Task: estimate the rev-vdW-DF2 result for the elementary step CNH₂* + * → NH₂* + C* on Ru(10-15).
Answer: stretched C-N bond length in the TS geometry (bond breaking) 2.13 Å, modulus of the imaginary harmonic frequency of the transition structure on a rigid slab 351 cm^-1, net Bader charge of the adsorbate at the transition state -0.75 e and ΔZPE‡ (forward) -0.09 eV